First-principles data

- hydrogenated amorphous carbon (a-C:H) with 36% H (modelled as C96H54), reaction C=C + HF → C(F)-CH of one molecule with one C=C bond, at one 1.34 Å bond picked as typical, with the attacked C bonded to 3 C, and the double bond's other C to 1 H and 2 C at angles of 118° and 118° to the bond, in the product: r2SCAN+rVV10 (remark: the glass is a bond-switching model) distance from the attacked C to the double bond's other C 1.50 Å, C–F_mol distance at the attacked C 1.43 Å, r(F_mol···H_transferred) 2.43 Å, distance from the double bond's other C to the transferred H 1.08 Å